Calculated properties

According to r²SCAN+rVV10, Ba2CaGa2P4 in C2/m has an average on-site harmonic force constant for barium of 62 N/m, an average on-site harmonic force constant for calcium of 88 N/m, an average on-site harmonic force constant for gallium of 127 N/m and an average on-site harmonic force constant for phosphorus of 112 N/m.

At the r2SCAN meta-GGA level, BrCuO2Sr2 in R-3m shows an average on-site harmonic force constant for strontium of 112 N/m, an average on-site harmonic force constant for copper of 209 N/m, an average on-site harmonic force constant for oxygen of 170 N/m and an average on-site harmonic force constant for bromine of 45 N/m.

At the r²SCAN+U level, FFeNbO3 in P21/m shows an average on-site harmonic force constant for iron of 143 N/m, an average on-site harmonic force constant for niobium of 606 N/m, an average on-site harmonic force constant for oxygen of 238 N/m and an average on-site harmonic force constant for fluorine of 97 N/m.

According to r2SCAN meta-GGA, O8V2Zn3 in Cmce has an average on-site harmonic force constant for zinc of 134 N/m, an average on-site harmonic force constant for vanadium of 743 N/m and an average on-site harmonic force constant for oxygen of 229 N/m.

At the r2SCAN meta-GGA level, CaF2-type CoSi2 shows an average on-site harmonic force constant for cobalt of 244 N/m and an average on-site harmonic force constant for silicon of 174 N/m.

According to r²SCAN+rVV10, ClGaS in Pmn21 has an average on-site harmonic force constant for gallium of 206 N/m, an average on-site harmonic force constant for sulfur of 167 N/m and an average on-site harmonic force constant for chlorine of 98 N/m.

According to r2SCAN meta-GGA, GaHf5Sn3 in P63/mcm has an average on-site harmonic force constant for hafnium of 153 N/m, an average on-site harmonic force constant for gallium of 164 N/m and an average on-site harmonic force constant for tin of 148 N/m.

At the r²SCAN+U level, La2NiRuO6 in P21/c shows an average on-site harmonic force constant for lanthanum of 164 N/m, an average on-site harmonic force constant for nickel of 187 N/m, an average on-site harmonic force constant for ruthenium of 482 N/m and an average on-site harmonic force constant for oxygen of 155 N/m.

According to r2SCAN meta-GGA, MnRhSe4Ti in Cm has an average on-site harmonic force constant for manganese of 64 N/m, an average on-site harmonic force constant for rhodium of 146 N/m, an average on-site harmonic force constant for titanium of 147 N/m and an average on-site harmonic force constant for selenium of 120 N/m.

According to r²SCAN+rVV10, AgAlTe2 in I-42d has an average on-site harmonic force constant for silver of 52 N/m, an average on-site harmonic force constant for aluminum of 135 N/m and an average on-site harmonic force constant for tellurium of 121 N/m.

According to r²SCAN+rVV10, ordered Ga0.5Al0.5Sb in R3m has an average on-site harmonic force constant for gallium of 126 N/m, an average on-site harmonic force constant for aluminum of 137 N/m and an average on-site harmonic force constant for antimony of 151 N/m.

At the r2SCAN meta-GGA level, Cu2ZnSnS4 in P-42c shows an average on-site harmonic force constant for copper of 61 N/m, an average on-site harmonic force constant for zinc of 103 N/m, an average on-site harmonic force constant for tin of 207 N/m and an average on-site harmonic force constant for sulfur of 147 N/m.

According to r²SCAN+rVV10, C8H8Br2CoN4 in I4122 has an average on-site harmonic force constant for cobalt of 129 N/m, an average on-site harmonic force constant for carbon of 832 N/m, an average on-site harmonic force constant for nitrogen of 627 N/m, an average on-site harmonic force constant for hydrogen of 234 N/m and an average on-site harmonic force constant for bromine of 51 N/m.

At the r²SCAN+rVV10 level, Na4Se4Sn in P-421c shows an average on-site harmonic force constant for sodium of 32 N/m, an average on-site harmonic force constant for tin of 205 N/m and an average on-site harmonic force constant for selenium of 88 N/m.

At the r²SCAN+rVV10 level, BSe3Sn in P1 shows an average on-site harmonic force constant for tin of 81 N/m, an average on-site harmonic force constant for boron of 204 N/m and an average on-site harmonic force constant for selenium of 143 N/m.

At the r2SCAN meta-GGA level, InO6Y3 in Cmc21 shows an average on-site harmonic force constant for yttrium of 232 N/m, an average on-site harmonic force constant for indium of 298 N/m and an average on-site harmonic force constant for oxygen of 170 N/m.